DFT results

At the DFT (LDA) level, HgSnSTe (space group I-4m2) shows a computed band gap of 0.00 eV. According to hybrid DFT (HSE06), BiScCl6 (space group R-3) has a computed band gap of 4.08 eV. At the hybrid DFT (HSE06) level, Cr2AgSe4 (space group Fd-3m) (FM configuration) shows a computed band gap of 0.00 eV. At the HSE06+D3 level, C4H9N5 (space group C2/c) (ε_biax = -1.5% in the (001) plane, all other strains zero) shows a computed band gap of 6.95 eV.